Simulation summary

the aqueous cleavage of the Ti-N bond of TiF3-NH2 (a cluster model of the oxidised surface of a nitride of Ti) by HF with H3O⁺, 3 further explicit waters, etchant at 1 mol/L, its parts already together, a path on which the metal first binds the new group by PBE0-D3(BJ)/SMD//B3LYP-D4 (remark: this method missed its lab check; includes the metal's uptake of water; the metal may hold too few waters) => free energy of TS1 (Ti–F formation with H transfer) relative to the isolated reactants at 25 °C -42.2 kJ mol⁻¹
parallel bilayer of WSi2N4 in AbBcBbA AbBcBbA stacking, under a vertical pressure of 4 GPa, sites lettered from the bottom, anions in capitals by LDA (remark: not checked against measurements) => energy (enthalpy) relative to AbBcBbA BcCaCcB stacking 132.46 meV per unit cell, vertical distance between the nearest atomic planes of adjacent layers 3.141 Å
Ag at the Ir/TiN coincidence phase boundary with (111) planes facing each other and Ti-terminated TiN, one solute atom per 1.02 nm², matched at 16:13 surface cells, rotated by 13.9°, TiN strained by 0.8% and 0.8% by RPBE (remark: the same calculation in r2SCAN missed its lab check; an idealized interface, with no sites tried inside the TiN; the conductor would break within itself first) => Δ(2γ_int) per solute atom in the Rice-Wang model, solute on the Ir fracture surface (negative = embrittling) -1.06 eV
zinc-blende ZnS (F-43m), interstitial K, with the pure elements as reservoirs by r²SCAN with HSE06 band edges (remark: a lower state may be missing; not checked against measurements) => ΔHf (EF = E_VBM + Eg/2) 2.24 eV, ground-state defect charge for EF − EV = Eg/2 1 e
zircon-type ZrSiO4, Y_Zr-Va_O, charge 0, spin 1/2, about Cs symmetry, nucleus: Si with 3 O at 1.61 to 1.62 Å, with the most spin by r²SCAN on HSE06 geometries (remark: this charge is never the stable one) => integrated spin magnetization in the atom's Voronoi volume 0.543 electrons
vapor-phase ligand metathesis of TiBr4 with GeH4 giving TiHBr3 and GeH3Br by transition-state theory with Eckart tunneling on PBE0-D3(BJ)//ωB97X-D3(BJ) (remark: not checked against measurements) => log10 rate constant (cm3 molecule-1 s-1, 100 °C, high-P limit) -30.4, log10 rate constant (cm3 molecule-1 s-1, 200 °C, high-P limit) -26.6, log10 rate constant (cm3 molecule-1 s-1, 300 °C, high-P limit) -24.1, log10 rate constant (cm3 molecule-1 s-1, 400 °C, high-P limit) -22.4
α-cristobalite SiO2(101) slab bearing 4.9 single silanols (≡Si-OH) per square nanometer of surface, band of the O-H stretch of weakly hydrogen-bonded OH bonded to Si (one mode per cell) at the reacting site before the step O-HfCl3* + H → O-HfCl2* + HCl (earlier: HfCl4 binds at O-H and loses Cl as HCl), 1.6 nm² cell by r²SCAN+rVV10 (remark: not checked against measurements) => integrated IR absorption intensity per cell, polarised along the surface normal 77 km/mol
amorphous oxide of Ga and Zn in the atomic ratio 1:5, O atom (neighbours Ga at 1.90 Å (which has 4 O), Ga at 2.02 Å (5 O), Zn at 2.06 Å (4 O), Zn at 2.12 Å (4 O); 3.36 Å from the defect) at an O vacancy (charge +2; the missing O was bonded to 1 Ga and 2 Zn; nearest metals Zn at 1.8 Å, Zn at 1.8 Å, Ga at 2.9 Å, Zn at 3.1 Å and Zn at 3.5 Å), 1 eV broadening, energy scale calibrated to ZnO's measured peak by r²SCAN with half a core hole (remark: not checked against measurements; a learned potential made the glass) => O K-edge absorption intensity at the top of peak 1 of 3 (as a cross section) 1.15 Mb, O K-edge absorption cross section at the 2nd of 3 peaks 0.94 Mb, O K-edge XAS peak height (absolute cross section, 3rd of 3 peaks) 0.98 Mb
cubic Y2O3 (Ia-3), Ge on Y's site next to Si on Y's site, charge +1, spin 1/2, on the Y site with 6 O at a mean 2.28 Å and the Y site with 6 O at a mean 2.28 Å, about C1 symmetry, nucleus: O with 3 Y at 2.17 to 2.24 Å, 2.59 Å from the atom with the most spin, the higher in isotropic coupling's size of 2 such by DD-PBE0 on HSE06 geometries (remark: this charge is never the stable one) => ¹⁷O isotropic hyperfine coupling constant -45.2 MHz, electron–nuclear dipolar coupling constant T for ¹⁷O (A∥ = A_iso + 2T) -11.0 MHz, ¹⁷O quadrupole coupling constant -2.06 MHz, integrated spin magnetization in the atom's Voronoi volume 0.082 electrons
reaction SiH3N(CH3)2* → N(CH3)2* + SiH3* on Ru/Si-terminated CsCl-type RuSi(110) precovered with 7.2 Cl per nm², 0.97 nm² cell by RPBE//rev-vdW-DF2 (remark: the barrier may be too high, as the path starts above the reactants' lowest state; the layer rearranges into a higher form than its reference, and a lower one may exist; only an estimate, as no saddle converged) => energy of the activated complex relative to the reactant in the gas phase 3.85 eV, ΔEa,app (covered − clean), with gas-phase reference states 3.62 eV
vacant O site near the boundary between HfO2/SiO2 and a Si0.5Ge0.5(001) layer constrained to the in-plane Si lattice constant, 0.3 Å into the Si0.5Ge0.5 from interface 1, the upper (001) face of Si0.5Ge0.5 against SiO2, total charge 0, reaction: Si-Si + H2O → Si-OH + H-Si by HSE06 + transition-state theory with a kT/h prefactor (remark: one path at one site in one model; the molecule starts bonded to another atom; not checked against measurements) => log10(kf/s⁻¹) with zero-point energy correction at 125 °C -26.7, log10(kf/s⁻¹) with zero-point energy correction at 400 °C -10.3
4H-SiC:Cd (P63mc, [Cd] = 3.0×10²¹ cm⁻³, 6.25% of C sites), periodic array of neutral dopants, site beside 4 Si (hexagonal), at the undoped r2SCAN lattice, site symmetry 3m, no spin-orbit coupling by LAK on r²SCAN geometries (remark: not checked against measurements; the structure may be peculiar to so small a cell; another form is close in energy, and other methods may prefer it; one dopant per cell can't show mixed charge states) => number of free charge carriers in the host bands per impurity atom 0.00
strontium-doped Hf0.5Zr0.5O2 in the polar Pca2_1 phase, Sr on 3.12% of cation sites with compensating V_O on 1.56% of O sites, (001) film at +3% biaxial strain, one quasi-random Zr16Hf15SrO63 cell, uniform polarization reversal with oxygen crossing the cation planes, through Pbcm by PBEsol (remark: the same calculation in r2SCAN+rVV10 missed its lab check; real films switch at far lower fields) => theoretical intrinsic coercivity from the steepest slope of the polarization-reversal path, forward 15.8 MV/cm, Ec,int from the path's maximum slope, backward direction 15.7 MV/cm
gaseous SiHMe(OEt), name: ethoxohydrido(methyl)silicon by binary-encounter-Bethe (BEB) theory on G0W0 levels//ωB97X-D3(BJ) (remark: not checked against measurements) => electron-impact ionization rate constant (Maxwellian EEDF, Te = 2 eV) 4.7e-16 m³/s, electron-impact ionization rate constant (Maxwellian EEDF, Te = 3 eV) 3.3e-15 m³/s, electron-impact ionization rate constant (Maxwellian EEDF, Te = 5 eV) 2e-14 m³/s, electron-impact ionization rate constant (Maxwellian EEDF, Te = 10 eV) 1e-13 m³/s
O vacancy with 2 N in place of 2 O beside it near the interface of monoclinic HfO2(001) on amorphous SiO2, 0.7 Å into the monoclinic HfO2 from interface 1 by HISS (remark: one site in one model; a metastable level in HSE06; a nearby site is lower; a lower state of another sort isn't counted; the same calculation in HSE06 missed its lab check) => thermodynamic transition level ε(+3/+2) referenced to the valence band maximum of monoclinic HfO2 1.65 eV, thermodynamic transition level ε(+2/+1) referenced to the valence band maximum of monoclinic HfO2 2.79 eV
Si(100)-(2×1):Cl with one Cl on each dimer atom, etch step Cl(g) → Cl (on its neighbour Si), with none of the surface's bonds parted (the first reaction of Cl• near the Si-Si back bond of (*O)(*Si)(*SiCl)SiCl; O inserted in one of its back bonds), 1.18 nm² cell by RPBE//r²SCAN+rVV10 (remark: not checked against measurements; without the halogen atom's spin-orbit coupling) => binding energy of the reactant on the surface before reaction (negative if bound) -0.09 eV
amorphous oxide of Ga and Zn in the atomic ratio 5:1, O atom (neighbours Ga at 1.88 Å (which has 5 O), Ga at 1.89 Å (3 O), Zn at 2.01 Å (4 O); 2.89 Å from the defect) at an O vacancy (charge +1; the missing O was bonded to 3 Ga; nearest metals Ga at 1.9 Å, Ga at 2.1 Å, Ga at 2.9 Å, Ga at 3.0 Å and Zn at 3.5 Å) by LAK on r²SCAN geometries (remark: not checked against measurements; a learned potential made the glass; this form is never the stable one in HSE06) => ¹⁷O Fermi contact term -49.8 MHz, smallest-magnitude ¹⁷O A-tensor principal component -38.5 MHz, oxygen-17 principal hyperfine parameter A of intermediate magnitude -38.7 MHz, largest-magnitude ¹⁷O A-tensor principal component -72.2 MHz
amorphous In-Ga-Zn oxide (In:Ga:Zn = 2:3:1), O atom (bonded to 1 In and 3 Ga; 2.86 Å from the defect) at an O vacancy holding two H (charge 0; as two H on metals; the missing O was bonded to 1 In, 2 Ga and 1 Zn; nearest metals Ga at 2.0 Å, Ga at 2.2 Å, In at 2.3 Å, Zn at 2.8 Å and Ga at 3.4 Å) by r2SCAN (remark: not checked against measurements; a learned potential made the glass; with the core hole its sign may differ) => O 1s binding energy shift in the initial-state approximation, relative to the O mean in the pristine film 0.14 eV, initial-state oxygen 1s core-electron binding energy minus that of the same atom without the defect -0.17 eV
amorphous InGaZnO_x (In/Ga/Zn molar ratio 1/1/4), O atom (bonded to 1 In, 1 Ga and 2 Zn; 3.79 Å from the defect) at an O vacancy holding two H (charge +2; as one H on metal and a hydroxyl; the missing O was bonded to 2 In and 2 Zn; nearest metals In at 1.9 Å, Zn at 2.1 Å, Zn at 2.2 Å, Ga at 3.1 Å and In at 3.2 Å) by r2SCAN (remark: such values missed their lab check; a learned potential made the glass) => ¹⁷O QCC (C_Q) 3.15 MHz, electric field gradient asymmetry parameter 0.60
Tb-doped monoclinic Hf0.5Zr0.5O2 (P21/c) with Tb on 6.25% of cation sites and charge-compensating vacancies on 1.56% of O sites, stress-free, one quasi-random Hf15Zr15Tb2O63 cell by PBEsol => direction-averaged clamped-strain static permittivity 19.1, smallest principal component of the clamped static dielectric tensor 16.1, ε2^S (static, ε1^S ≤ ε2^S ≤ ε3^S, principal values) 19.7, ε_max^S (static, largest principal value) 21.5
stack of α-In2Se3 (fourfold side down), α-In2Se3 (fourfold side up) and α-In2Se3 (fourfold side down) (bottom to top) in AbBcA BcAaB AbBcA stacking, sites lettered from the bottom, anions in capitals by optB86b-vdW (remark: not checked against measurements; sensitive to the choice of valence shells) => interlayer binding energy per interface 19.60 meV/Å²
a Wulff-shaped particle of zinc blende (F-43m) ZnO, with water at a chemical potential of -1.5 eV from a free molecule's energy at 0 K, from bulk and surface energies alone by PBEsol on r²SCAN+rVV10 geometries (remark: the same calculation in r2SCAN+rVV10 missed its lab check) => equivalent sphere diameter below which it is more stable than the wurtzite (P63mc) phase (at that phase's density) 4.6 nm
reaction Ni(EtCp)2(g) + 3/2 AlI3(g) → NiAl(s) + 1/2 AlI(g) + 7 C2H2(g) + 4 HI(g) by ωB97M(2) with measured sublimation enthalpies and rev-vdW-DF2's formation energy of the solid (remark: the same calculation in ωB97M-V missed its lab check) => ΔH_rxn(298 K) 18.91 eV
gallium interstitial close to the amorphous Al2O3/amorphous InGa3Zn2O8 interface, 6.8 Å into the amorphous InGa3Zn2O8 from interface 1, bonded to 4 O at charge +3, bonded to 1 In + 3 O at charge +1 by HSE06 (remark: one site in one model; includes a wider rearrangement of the stack; not converged with the cell's size; this method missed its lab check) => disproportionation energy U_eff for 2 D^q → D^(q+1) + D^(q−1), q = +2 -2.71 eV
interstitial H near the interface of SiO2 on the polar faces of GaN, 1.5 Å into the amorphous SiO2 from interface 1, the Ga face, (0001), of GaN against SiO2, bonded to 1 O at charge +1, bonded to 1 Ga at charge -1 by HISS (remark: one site in one model; the same calculation in HSE06 missed its lab check) => +1/-1 trap level above the GaN valence band edge 2.98 eV
isomerization of adsorbed cyclo[CH(CH3)CH2N(CH3)2SiO] to adsorbed SiOCH(CH2N(CH3)2)(CH3) on the (111) facet of Ni by RPBE//rev-vdW-DF2 (remark: not checked against measurements) => reaction energy for separately adsorbed reactants and products 0.59 eV
Ti(CH3)Cl3* + H* → Ti(CH3)Cl2* + HCl* step on Al-terminated Al3Ti(110) bearing a H precoverage of 17.1 atoms per nm², 1.4 nm² cell by harmonic transition-state theory on RPBE//rev-vdW-DF2 (remark: the barrier may be too high, as the path starts above the reactants' lowest state; the surface itself rearranges; the layer rearranges into a higher form than its reference, and a lower one may exist; the search may have missed a lower arrangement of the layer; a lower path, on which other bonds change too, may exist; may be too fast, as any rise to the separated fragments isn't counted) => log10 of the forward rate constant in s⁻¹ at 200 °C, per site at unit coverages -18.7, log10 of the forward rate constant in s⁻¹ at 300 °C, per site at unit coverages -13.3, log10 of the forward rate constant in s⁻¹ at 400 °C, per site at unit coverages -9.5
interstitial H in amorphous In2O3 (in cells of 150 atoms), charge -1, with H bonded to In at 1.87 Å, In at 2.00 Å, In at 2.45 Å, and 2.48 Å from the nearest O by r2SCAN (remark: a learned potential made the glass; this method's wavenumbers just missed their lab check) => ω_max of H (harmonic) 1486 cm^-1, net Bader charge of H -0.48 e
diffusion of the interstitial H along the coincidence interface of IrAl(110) with Ta-terminated WC-type TaN(0001), matched at 9:16 surface cells, rotated by 5.9°, TaN strained by -0.4% and -4.2% by PBEsol (remark: the same calculation in r2SCAN missed its lab check; an idealized interface) => defect formation energy at the boundary minus that of the same defect in bulk IrAl -1.51 eV
Pd_Ru substitutional defect in amorphous Ru50Ti50, mean over sites by PBEsol on r²SCAN geometries (remark: not checked against measurements; a learned potential made the glass) => energy of substitution with Pd and Ru chemical potentials taken from the bulk elements -0.25 eV
copper substituting for gallium near the interface of amorphous Al2O3 on amorphous InGaZnO4, 0.5 Å into the amorphous InGaZnO4 from interface 2, at a site bonded to 5 O by HSE06 (remark: one site in one model) => Et − Ev (0/-1), a-InGaZnO4 1.31 eV, trap depth below the conduction band of amorphous InGaZnO4, 0/-1 transition 1.32 eV, Et − Ev (0/-1), a-Al2O3 1.18 eV, trap depth below the conduction band of amorphous Al2O3, 0/-1 transition 4.26 eV
initially pristine (10-10) surface of β-Si3N4 in which 2.3 nitrogen atoms per nm² have each been exchanged for 3 Cl, 1.32 nm² cell by HSE06//r²SCAN+rVV10 (remark: a rebuilt layer, which a real surface needn't reach) => LUMO energy of the top half of the slab with respect to the vacuum level -2.21 eV